With optB88-vdW//rev-vdW-DF2, we obtain for Ir(CH$_{2}$CHCH$_{2}$)$_{3}$_ads on iridium (100) (remark: the same calculation in rev-vdW-DF2 missed its lab check) an adsorption energy (negative if bound) of -1.79 eV and a formation energy (against Ir(s), CH4(g) and H2(g)) of 8.90 eV.
With ωB97M-V//r2SCAN+rVV10, we obtain for GaMe3 adsorbed on β-Si3N4(0001) with 6.0 Si-H and 6.0 NH per nm² (coverage 0.67 per nm², intact) (remark: not checked against measurements) an adsorption energy (negative if bound) of -0.81 eV.
Calculations on O$_{2}$ adsorbed on CO-precovered Ru(0001) with 9.8 CO per nm² (1.02 nm² cell) with rev-vdW-DF2 (remark: this method missed its lab check on clean surfaces) yield an adsorption energy (negative if bound) of -1.87 eV.
Calculations on CH$_{3}$OH adsorbed on PF$_{3}$-precovered Rh(111) with 3.0 PF$_{3}$ per nm² (1.01 nm² cell) with rev-vdW-DF2 (remark: this method missed its lab check on clean surfaces) yield an adsorption energy (negative if bound) of -0.78 eV and a change in adsorption energy from the clean surface (positive if weaker) of -0.12 eV.
With optB88-vdW//rev-vdW-DF2, we obtain for CH$_{3}$CH(CH$_{3}$)OH(ads) on O-precovered Mo(110) with an O areal density of 10.7 × 10^14 cm⁻² (1.12 nm² cell) (remark: the same calculation in rev-vdW-DF2 missed its lab check on clean surfaces; the layer has a lower arrangement that the search missed) an adsorption energy (negative if bound) of -1.45 eV.
With HSE06-D3//r2SCAN+rVV10, we obtain for O$_{3}$ on fluorinated α-Al$_{2}$O$_{3}$(1-102) with 8.2 nm⁻² terminal F and 8.2 nm⁻² bridging F (coverage 0.82 per nm², intact) (remark: not checked against measurements; the surface is metastable, as it has a lower form; a bond of the surface opens) an adsorption energy (negative if bound) of -0.72 eV.
Calculations on CH$_{4}$ adsorbed on Si(111) with monolayer OH termination of the top Si atoms (coverage 0.87 per nm², intact) with HSE06-D3//r2SCAN+rVV10 (remark: not checked against measurements; an idealized termination) yield an adsorption energy (negative if bound) of -0.15 eV.
Calculations on Pt(MeCp)Me3 adsorbed on hydroxylated bixbyite In2O3(111), with 3.4 bridging OH per nm² (coverage 0.56 per nm², intact) with HSE06-D3//r2SCAN+rVV10 (remark: not checked against measurements) yield an adsorption energy (negative if bound) of -1.09 eV.
Calculations on CH$_{3}$N(CH$_{3}$)CH$_{2}$C(CH$_{3}$)O on nickel-terminated δ-Ni$_{2}$Si(100) (axes b < a < c) with a pre-existing silicon coverage of 15.3 atoms per nm² (1.05 nm² cell) with optB88-vdW//rev-vdW-DF2 (remark: the same calculation in rev-vdW-DF2 missed its lab check on clean surfaces; the surface itself rearranges) yield an adsorption energy (negative if bound) of -2.50 eV and a change in adsorption energy from the clean surface (positive if weaker) of -0.45 eV.
Calculations on Al(N(CH3)2)3 adsorbed on Al-terminated θ-CuAl2(001) precovered with 2.2 Me-amd per nm² (1.83 nm² cell, Me-amd: N,N'-dimethylacetamidinate) with rev-vdW-DF2 (remark: this method missed its lab check on clean surfaces; the layer rearranges into a higher form than its reference, and a lower one may exist; the layer has a lower arrangement that the search missed) yield an adsorption energy (negative if bound) of -1.89 eV and a change in adsorption energy from the clean surface (positive if weaker) of 0.79 eV.
Calculations on Cl$_{2}$ on the clean bixbyite Y$_{2}$O$_{3}$(111) surface (coverage 0.52 per nm², intact) with r2SCAN+rVV10 (remark: not checked against measurements; at best metastable, as a reacted form is lower in r2SCAN+rVV10) yield an adsorption energy (negative if bound) of -1.02 eV.
Calculations on adsorbed SiHF$_{3}$ on Co/Si-terminated CoSi$_{2}$(110) with rev-vdW-DF2 (remark: this method missed its lab check) yield an adsorption energy (negative if bound) of -0.22 eV and a formation energy (against HF(g), SiH4(g) and H2(g)) of -4.13 eV.
With rev-vdW-DF2//r2SCAN+rVV10, we obtain for EtOH adsorbed on GaN(0001), with H on three in four of the top Ga atoms (coverage 0.95 per nm², intact) (remark: not checked against measurements; the slab has an unscreened polarization field) an adsorption energy (negative if bound) of -1.38 eV.
Calculations on Ni(CO)$_{4}$ adsorbed on the (100) facet of NiAl with Al as the terminating layer with r2SCAN+rVV10//rev-vdW-DF2 (remark: the same calculation in rev-vdW-DF2 missed its lab check; some starts fell apart, so it may be short-lived) yield an adsorption energy (negative if bound) of -2.44 eV and a formation energy (against Ni(s), CH4(g), H2O(g) and H2(g)) of 6.88 eV.
With optB88-vdW//rev-vdW-DF2, we obtain for Ni(CH$_{2}$CHCH$_{2}$)$_{2}$ adsorbed on the (10-11) facet of Ni$_{2}$Al$_{3}$ with Al as the terminating layer (remark: the same calculation in rev-vdW-DF2 missed its lab check; some starts fell apart, so it may be short-lived) an adsorption energy (negative if bound) of -3.48 eV and a formation energy (against Ni(s), CH4(g) and H2(g)) of 3.78 eV.
Calculations on Al(C$_{2}$H$_{5}$)$_{3}$* on Al-terminated RuAl(100) precovered by CO* at 7.4 nm⁻² (1.07 nm² cell) with rev-vdW-DF2 (remark: this method missed its lab check on clean surfaces; the layer rearranges into a lower form than its reference) yield an adsorption energy (negative if bound) of -1.19 eV.
With rev-vdW-DF2, we obtain for CF$_{2}$ on the clean W-terminated WC(0001) surface (coverage 1.14 per nm², intact) (remark: the same calculation in r2SCAN+rVV10 missed its lab check; at best metastable, as a reacted form is lower in r2SCAN+rVV10) an adsorption energy (negative if bound) of -2.74 eV.
Calculations on the Ti(CH$_{3}$)Cl$_{3}$ adsorbate on the Si termination of TiSi$_{2}$(111) (C54 structure) with an existing titanium adlayer of 17.6 atoms nm⁻² (1.36 nm² cell) with r2SCAN+rVV10//rev-vdW-DF2 (remark: the same calculation in rev-vdW-DF2 missed its lab check on clean surfaces; the program warned about an electronic state; it may split as it lands) yield an adsorption energy (negative if bound) of -5.69 eV.
Calculations on H$_{2}$ adsorbed on the I-precovered (4.9 nm⁻²), Al/Rh-terminated RhAl(110) surface (1.01 nm² cell) with optB88-vdW//rev-vdW-DF2 (remark: the same calculation in rev-vdW-DF2 missed its lab check on clean surfaces) yield an adsorption energy (negative if bound) of -0.10 eV.
Calculations on SiH$_{3}$CH$_{3}$ on Si-terminated Mo$_{3}$Si(110) with 7.4 Br atoms per nm² preadsorbed (1.35 nm² cell) with RPBE//rev-vdW-DF2 (remark: the same calculation in rev-vdW-DF2 missed its lab check on clean surfaces) yield an adsorption energy (negative if bound) of 0.12 eV.
Calculations on SiMe3Cl adsorbed on α-cristobalite SiO2(101) with 4.9 Cl per nm² (coverage 0.61 per nm², intact) with ωB97M-V//r2SCAN+rVV10 (remark: not checked against measurements) yield an adsorption energy (negative if bound) of -0.40 eV.
With ωB97M-V//r2SCAN+rVV10, we obtain for SiMe3(NMe2) adsorbed on fluorinated MgO(111), with 13.1 bridging F per nm² (coverage 1.09 per nm², intact) (remark: not checked against measurements) an adsorption energy (negative if bound) of -0.47 eV.
Calculations on NO bound to hydroxylated monoclinic HfO$_{2}$(001), areal density of bridging OH 7.6/nm² (coverage 0.95 per nm², intact) with HSE06-D3//r2SCAN+rVV10 (remark: not checked against measurements) yield an adsorption energy (negative if bound) of -0.34 eV.
Calculations on Cl adsorbed on the Si-terminated (112) surface of tetragonal WSi$_{2}$ with 12.1 preadsorbed O atoms per nm² (1.24 nm² cell) with rev-vdW-DF2 (remark: this method missed its lab check on clean surfaces; the surface itself rearranges; the layer rearranges into a higher form than its reference, and a lower one may exist; may include a further rebuilding of the surface) yield an adsorption energy (negative if bound) of -3.47 eV and a change in adsorption energy from the clean surface (positive if weaker) of 0.35 eV.
Calculations on SiMe3(NMe2) adsorbed on hydroxylated tetragonal SrTiO3(001), SrO-ended, with 3.3 OH that bridge two Sr and 3.3 lattice OH per nm² (coverage 0.83 per nm², intact) with RPBE-D3//r2SCAN+rVV10 (remark: not checked against measurements; the real surface's reconstruction is left out; the surface is metastable, as it has a lower form; a bond of the surface opens) yield an adsorption energy (negative if bound) of -0.92 eV.
Calculations on Ni(PF$_{3}$)$_{4}$ adsorbed on the I-precovered (3.9 nm⁻²), Ni/Si-terminated NiSi(111) surface (1.54 nm² cell) with rev-vdW-DF2 (remark: this method missed its lab check on clean surfaces) yield an adsorption energy (negative if bound) of -0.54 eV and a change in adsorption energy from the clean surface (positive if weaker) of -0.01 eV.
With RPBE-D3//r2SCAN+rVV10, we obtain for O$_{2}$ on the bare Ge(111) (2×2) adatom–rest-atom surface (coverage 0.60 per nm², intact) (remark: the same calculation in r2SCAN+rVV10 missed its lab check; at best metastable, as a reacted form is lower in r2SCAN+rVV10; a bond of the surface opens) an adsorption energy (negative if bound) of -0.49 eV.